First-principles data

the reaction iPr-amd* + H2O* → HiPr-amd* + OH* on Cu(111), HiPr-amd: N,N'-diisopropylacetamidine, iPr-amd: N,N'-diisopropylacetamidinate
functional: harmonic transition-state theory on r2SCAN+rVV10//rev-vdW-DF2
remark: the same calculation in rev-vdW-DF2 missed its lab check on barriers
log₁₀(k1/s⁻¹), forward step, per site with θ = 1 for each adsorbed reactant, T = 200 °C: 10.6
log₁₀(k1/s⁻¹), forward step, per site with θ = 1 for each adsorbed reactant, T = 300 °C: 10.6
log₁₀(k1/s⁻¹), forward step, per site with θ = 1 for each adsorbed reactant, T = 400 °C: 10.6
log10 of the backward rate constant in site⁻¹ s⁻¹ at 300 °C and unit coverages: 10.0

amorphous Ga-Zn mixed oxide with a molar Ga-to-Zn ratio of 1:2, O atom (bonded to 3 Ga; 2.31 Å from the defect) at interstitial H (charge -1; as a hydroxyl; nearest metals Ga at 2.3 Å, Zn at 2.4 Å, Ga at 2.7 Å, Ga at 2.8 Å and Zn at 2.9 Å)
functional: DFT-r2SCAN
remark: not checked against measurements; a learned potential made the glass; metals trap two of the electrons, and in HSE06 such forms are almost never as stable as charge +1; without the cell's charged background, about 0.2 eV higher per unit of positive charge; with the core hole its sign may differ
O 1s binding energy shift in the initial-state approximation, relative to the O mean in the pristine film: -0.13 eV
initial-state O 1s core-level binding energy shift relative to the same atom in the defect-free structure: -0.22 eV

CuAl2 (I4/mcm), unsupported (110) film with a thickness of 0.57 nm, made, 5-layer slab, Al-terminated on both sides, outermost Al–Al interlayer spacing 1.35 Å before relaxation, transport along [001] at 300 K
functional: PBEsol on rescaled r2SCAN geometries
remark: not checked against measurements
ballistic conductance per unit width for a Fermi level shift of -0.2 eV: 4.26 G₀/nm
ballistic conductance per unit width for a Fermi level shift of -0.1 eV: 5.25 G₀/nm
ballistic conductance per unit width for a Fermi level shift of +0.1 eV: 6.86 G₀/nm
ballistic conductance per unit width for a Fermi level shift of +0.2 eV: 7.25 G₀/nm

amorphous phase of In-Ga-Zn-O with 1:1:4 cation stoichiometry, Zn atom (bonded to 4 O at 1.94 to 2.12 Å), melt-quench model no. 3, without defects
functional: DFT-r2SCAN
remark: such values missed their lab check; a learned potential made the glass
⁶⁷Zn NQCC (C_Q): -18.0 MHz
quadrupolar asymmetry: 0.69

Si2N2O (Cmc21), Cu on Si's site, charge 0, spin 3/2, about C1 symmetry, nucleus: Si with 1 O at 1.61 Å and 3 N at 1.70 to 1.75 Å, 3.11 Å from the atom with the most spin
functional: DFT-HSE06
remark: the isotropic part lacks core polarization
isotropic part of the ²⁹Si hyperfine tensor: 10.1 MHz
anisotropic part b of the silicon-29 hyperfine interaction (where A∥ = a + 2b): -0.38 MHz

otherwise hydrogen-covered Si0.75Ge0.25(001)-(2×1) surface, reaction Cl* + H* → HCl(g) (recombinative desorption) at neighbouring atoms of two dimers in one row (Si-Cl and Si-H), 2.41 nm² supercell
functional: r2SCAN+rVV10
remark: one random arrangement of the alloy; the saddle may be that of another motion
d(Cl–H) at the TS (bond formed): 1.29 Å
TS bond length of the Si–H bond that is cleaved: 4.96 Å
TS bond length of the Si–Cl bond that is cleaved: 2.74 Å
lower bound on ν_imag at the transition state: 124 cm^-1

AlMe3 adsorbed on Si0.5Ge0.5(100), with OH on each dimer's Si and H on its Ge, on alternate sides of the row, molecular adsorbate, areal density 0.82 nm⁻²
functional: RPA+rSE@PBEsol//r2SCAN+rVV10
remark: not checked against measurements; one random arrangement of the alloy; counts from the monomer, though the vapour can be largely dimers; at best metastable, as a reacted form is lower in r2SCAN+rVV10
adsorbate binding energy Eb (more negative = stronger binding): -1.39 eV

ferroelectric orthorhombic ZrO2, Sc_Zr center
functional: DFT-HSE06
remark: less sure for a partly filled d or f shell; the host's gap may be too narrow; not checked against measurements
(+/−) transition level above the valence band: 1.10 eV
(+/−) transition level below the conduction band: 4.43 eV

methylated a-SiO2 slab modeling SiOCH, bearing 2.8 Si-CH3 groups and 1.4 OH groups per nm², RuO4 adsorbed on a full inhibitor layer of octylphosphonic acid (bound by OctPO3H2 + OH* → PC8H18O3* + H2O; 0.7 per nm²), surface cell area 1.45 nm²
functional: HSE06-D3(BJ)//r2SCAN+rVV10
remark: not checked against measurements; one patch of a glass that a learned potential made; the slab may have a lower form
non-dissociative adsorption energy (negative if bound): -0.49 eV

low-density a-InGaZnO4 model with ρ = 4.75 g·cm⁻³, In atom (neighbours O at 2.12, 2.13, 2.18 and 2.32 Å; nearest metal Ga at 2.97 Å; 1.69 Å from the defect) with the most spin in its sphere at an O vacancy holding one H (charge 0; as H on metal; the missing O was bonded to 1 In, 1 Ga and 1 Zn; nearest metals In at 1.7 Å, Zn at 2.2 Å, Zn at 3.2 Å, In at 3.4 Å and Ga at 3.4 Å)
functional: LAK on r2SCAN geometries
remark: a learned potential made the glass; this form is never the stable one in HSE06
s-orbital spin population in the atom's PAW sphere: 0.184 electrons
p-orbital spin population in the atom's PAW sphere: 0.099 electrons
atomic d spin population ρd within the PAW radius: -0.005 electrons

TiN(111) with a monolayer of O occupying the next N sites and an H:O ratio of 1:3 in that layer, versus amorphous HfO2 with 6.7 OH per nm², initial uptake of MoO2Cl2 after the inhibitor acetylacetone (enol) (100 Pa; a full layer wherever it stays), precursor supplied at 10 Pa
functional: transition-state theory on rev-vdW-DF2//r2SCAN+rVV10 (no better than guessing on published processes)
remark: this method missed its lab check on sticking probabilities; first steps on ideal surfaces, not a film's selectivity; one patch of a glass that a learned potential made; the limits are for a further step that takes 1 s or no time; this approach missed its lab check on selectivity; uptake on HfO2 is rough; uptake on oxidised TiN is rough
lower limit of the base-10 logarithm of the rate of uptake on oxidised TiN relative to that on HfO2 at 250 °C: 6.9
upper bound on log10(rox-TiN/r_HfO2) at 250 °C: 9.7

Zn in place of one Rh atom 0.2 Å below the Al/Rh-terminated RhAl(110) surface
functional: BEEF-vdW on rescaled rev-vdW-DF2 geometries
remark: the same calculation in rev-vdW-DF2 missed its lab check on pure metals
E_f(Zn_Rh) with respect to solid Zn and Rh: 1.12 eV
E_segr from a like site at 4.3 Å depth to this site (negative if exothermic): -1.50 eV

SiO2 on Si(001) (model 3), Si dangling bond (backed by three Si, a model of the Pb1 centre) (charge -1; 0.7 Å into the Si from the interface; nearest its centre are Si at 0.0 Å, Si at 2.3 Å and Si at 2.3 Å) in a stack
functional: PBEsol on HSE06 geometries
remark: atoms' shifts narrowly missed their lab check; one small model of the interface
defect-induced initial-state Si 2p binding-energy shift averaged over 2 atoms 4.0 Å from the defect center: -0.34 eV

ClF3 on clean TiN(100), coverage 0.86 per nm², reacted: split into Cl (on Ti) and 3 × F (on Ti), 3 Cl-F bonds opened
functional: rev-vdW-DF2
remark: the same calculation in r2SCAN+rVV10 missed its lab check
energy change on reactive adsorption of the gas-phase molecule (negative if exothermic): -12.76 eV

a-Zr2Al2O7, reaction Al-O + NH3 → Al-NH2 + H-O of one molecule with one Al-O bond, for one 1.83 Å Al–O bond chosen for a low-energy transition state, attacked Al bonded to 5 O, leaving O bonded to 2 Al and 1 Zr at 111° and 127° to that bond
functional: r2SCAN+rVV10
remark: this method missed its lab check on reaction energies; a learned potential made the glass; other bonds change too; the search is unsure in glasses with a metal; the attacked bond doesn't fully break
ΔE_rxn (vs. free molecule + empty glass, negative = favourable): 0.45 eV

dissociation of adsorbed CH3CHC into adsorbed CH2CHC and H on Co(0001)
functional: rev-vdW-DF2
remark: this method missed its lab check
energy barrier for the surface reaction from the adsorbed initial state: 0.84 eV

180° polarization domain wall on (10-10) in wurtzite-structure Al0.926Y0.037B0.037N, IDB* (zigzag) domain wall, one random supercell of 216 sites, no configurational averaging
functional: r2SCAN+rVV10
mean Al bond length in the bulk-like region of a domain: 1.893 Å
mean Y bond length in the bulk-like region of a domain: 2.172 Å
mean B bond length in the bulk-like region of a domain: 1.678 Å
avg. Al bond length, DW region: 1.887 Å
avg. Y bond length, DW region: 2.286 Å
avg. B bond length, DW region: 1.669 Å

amorphous phase of In-Ga-Zn-O with 1:3:6 cation stoichiometry, O atom (bonded to 2 Ga and 2 Zn at 1.83 to 2.47 Å), melt-quench model no. 4, without defects
functional: r2SCAN with semicore states
remark: such values missed their lab check; a learned potential made the glass
C_Q (e²qQ/h) of ¹⁷O: 3.47 MHz

Ge(110), with one H on each top Ge atom, etch step (*Ge)(*GeH)2GeH + HF(g) → (*Ge)(*GeH)2GeF + H2(g) (HF replacing H), 1.36 nm² cell
functional: transition-state theory on r2SCAN+rVV10
remark: this method missed its lab check on barriers
log10(r/s⁻¹) for barrier crossing per vacant site from the gas at 1 Torr and 25 °C: -16.6
log10(r/s⁻¹) for barrier crossing per vacant site from the gas at 1 Torr and 250 °C: -8.0
log10(r/s⁻¹) for barrier crossing per vacant site from the gas at 1 Torr and 600 °C: -3.3
log10 of the rate constant in s⁻¹ for passage from the adsorbed state through the TS at 25 °C: -10.3

amorphous phase of In-Ga-Zn-O with 2:1:1 cation stoichiometry, O atom (bonded to 3 In and 1 Ga; 3.33 Å from the defect) at an O vacancy holding two H (charge 0; as two H on metals; the missing O was bonded to 3 In and 1 Zn; nearest metals In at 2.0 Å, In at 2.2 Å, In at 2.3 Å, Zn at 3.1 Å and Ga at 3.6 Å)
functional: HSE06 on r2SCAN geometries
remark: such values missed their lab check; a learned potential made the glass
C_Q (e²qQ/h) of ¹⁷O: -2.77 MHz

O vacancy in a sandwich of monoclinic HfO2(001) between TaN(001) electrodes, site coordinated to 2 Hf and 1 Ta, 2.0 Å from the electrode's surface plane at interface 1, 7.5×10¹³ cm⁻²
functional: DFT-r2SCAN
remark: one site in one model; the defect moves or rebonds away from this site; only its sign was checked against measurements
ΔΦe, positive for increasing effective work function: 0.06 eV

Rh (Fm-3m), randomly placed interstitial H atoms, 5.8 per 100 lattice sites
functional: DFT-PBEsol
electronic density of states at the Fermi energy, N(EF): 1.2 states/(eV atom)

an extra H atom in amorphous Ti35Al15N50, in one cell, at the most stable site, with nearby atoms Al 1.72, Al 1.87, Ti 2.24 Å away, without zero-point energy
functional: DFT-r2SCAN
remark: not checked against measurements; a learned potential made the glass
solution energy E_sol at the lowest-energy site (per atom, referenced to H2 gas): -0.82 eV

vacant O site in amorphous Ga–Zn oxide (Ga:Zn = 2:1), sample #7, 168 atoms
functional: HISS
remark: a learned potential made the glass; not checked against measurements; corrected for the glass's own relaxation
thermodynamic (+2/0) level measured downwards from the conduction band minimum, with the site optimized separately for each charge state: 0.25 eV